MoW₃Te₂Se₂S₄ [P3m1] by r2SCAN+rVV10 → interband part of Im ε(ω) at a photon energy of 3 eV 14, interband part of Im ε(ω) at a photon energy of 5 eV 14
AuFe₂Hf₃ [P4/mmm] by r²SCAN → net magnetization 0.0 μB per atom
V₇S₈ [P1̄] by r²SCAN → density of states at the Fermi level 0.075 per eV per atom
NiFe₃Zr₂ [P6₃/mmc] by r²SCAN → electric field gradient V_zz at Ni -0.71 ×10²¹ V/m², nickel electric field gradient (EFG) asymmetry parameter 0.00, absolute value of eQV_zz/h at the nickel nucleus 2.79 MHz, highest Ni NQR frequency 1.40 MHz